Within rev-vdW-DF2, CH3C(O)CHC(CH2)O on Ru(10-15) (remark: this method missed its lab check) is found to have an energy of formation from CH4(g), H2O(g) and H2(g) of 3.25 eV.

Within optB88-vdW on rev-vdW-DF2 geometries, an ordered monolayer of the thiol C12H26S (R-SH → RS* + H*, R = dodecyl, H* on a surface anion) on bare rutile SnO2(110) (2.33 molecules per nm², 1 per cell) (remark: this kind of calculation missed its lab check; sensitive to the slab's thickness; such changes were mostly too negative) is found to have a coating-induced vacuum level shift without band bending of -1.16 eV.

The reaction Mo(cht)(CO)3 → Mo(cht)(CO)2* + CO (Mo(cht)(CO)3 = tricarbonyl(cycloheptatriene)molybdenum) at a full inhibitor layer of acetic acid (bound by AcOH + OH* → C2H3O2* + H2O; 3.4 per nm²) on amorphous SiO2 surface with an OH density of 4.1 nm⁻² (1.45 nm² cell, gas at 10 Pa) was studied in transition-state theory on rev-vdW-DF2//r2SCAN+rVV10 (remark: not checked against measurements; a spectator ligand has slipped on or left its metal; a structure isn't fully relaxed; from a constrained structure, not a true saddle; one patch of a glass that a learned potential made; the slab has a lower form; with estimated vibrations), where its log10 of the rate constant from the adsorbed state in s⁻¹ at 250 °C equals -9.7.

Within HSE06, interstitial Co in wurtzite GaN (P63mc) (charge +2, spin 3/2, about C3v symmetry, nucleus: Ga with 4 N at 1.93 to 2.00 Å, 4.03 Å from the atom with the most spin, mean of 3 alike) is found to have a ⁶⁹Ga quadrupole coupling constant of 20.2 MHz, a η_EFG of 0.14, a spin-up minus spin-down electron count in the atom's Voronoi cell of 0.013 electrons, a s contribution to the site's PAW-sphere spin magnetisation of 0.004 electrons, a site-projected net spin of p character (PAW sphere) of 0.009 electrons and an atomic d spin population ρd (PAW sphere) of 0.002 electrons.

polar orthorhombic HfO2 whose cation sites are 12.5% Gd and 6.25% Ce, with 3.12% of the O sites vacant to compensate (stress-free, one quasi-random Hf26Gd4Ce2O62 cell) was studied in r2SCAN+rVV10 (remark: the polar phase is strongly distorted), where its volume/cation equals 34.36 Å³ and its ⟨δ_polar⟩ of the anions from fluorite sites equals 0.160 angstrom.

Within r2SCAN-D4//ωB97X-D3(BJ), the dissociative (e,2e) reaction of gas-phase CFClI2 leading to neutral CFClI and the I⁺ ion is found to have a reaction threshold energy from thermochemistry at 0 K of 12.04 eV.

the reaction Ta(N(CH3)2)2N* → Ta(N(CH3)2)N* + N(CH3)2* on N-terminated ε-TaN(10-11) was studied in harmonic transition-state theory on RPBE//rev-vdW-DF2, where its decadic logarithm of the forward rate coefficient in s⁻¹ at 200 °C equals 3.0, its decadic logarithm of the forward rate coefficient in s⁻¹ at 300 °C equals 4.8, its decadic logarithm of the forward rate coefficient in s⁻¹ at 400 °C equals 6.1 and its base-10 logarithm of the per-site reverse rate constant in s⁻¹ at 300 °C and unit coverages equals 5.4.

The reaction O-H* + Si2Cl6 → O-Si(SiCl3)Cl2* + HCl (first ligand exchange; SiCl3 = trichlorosilyl) on hydroxylated monoclinic HfO2(-111), with 2.3 terminal OH and 2.3 bridging OH per nm² (1.31 nm² cell) was studied in r2SCAN+rVV10, where its zero-point vibrational energy (ZPVE) correction to the adsorption energy of the reactant before it reacts equals 0.05 eV and its zero-point vibrational energy (ZPVE) correction to the reaction energy between separated reactants and separated products equals -0.10 eV.